Simulation summary

Compound; Space group; Theory; Bulk modulus K under hydrostatic loading [GPa]
ScAl2CON; R3m; r2SCAN, under hydrostatic pressure; 193